GGA-PBEsol predicts that LaYAgAl (space group P4mm) has a N(E) within ~0.2 eV of EF of 0.750 states/eV per atom and a ⟨vF⟩ of 3.023 10⁵ m/s.